Calculated properties

Hf(NEt2)4 adsorbed on bare Mo(110) (intact molecule, surface coverage 0.65 nm^-2) was studied in rev-vdW-DF2, where its shortest interfacial N-Mo bond, adsorbate N to substrate Mo equals 2.32 angstrom.